## Hf2Ir2Co2InSn (#115), constrained to the Hf2Ir2Co2ZnIn lattice
PBEsol+DMFT results
largest lasting moment of a d shell in the paramagnet: 0.984 μB
largest instantaneous moment of a d shell: 1.573 μB
mass enhancement of the quasiparticles: 3.096

## Sc4RhCu2Pb (#166)
PBEsol+DMFT results
largest lasting moment of a d shell in the paramagnet: 0.000 μB
largest instantaneous moment of a d shell: 1.196 μB
mass enhancement of the quasiparticles: 1.006

## Fe3PtSi4 (#146)
PBEsol+DMFT results
largest lasting moment of a d shell in the paramagnet: 0.499 μB
largest instantaneous moment of a d shell: 1.651 μB
mass enhancement of the quasiparticles: 1.785

## Nb4HgAlC2 (#187)
PBEsol+DMFT results
largest lasting moment of a d shell in the paramagnet: 0.102 μB
largest instantaneous moment of a d shell: 1.707 μB
mass enhancement of the quasiparticles: 1.081